First-principles data

Br1 Mo1 P1 (space group P63mc), 2D sheet, 3 layers by PBE+D3(BJ) (remark: doubtful) => work function 3.41 eV
Ge1 Ni2 Si1 (space group P21/m), (010) surface, 8.5 Å film by DFT-PBEsol => work function 4.80 eV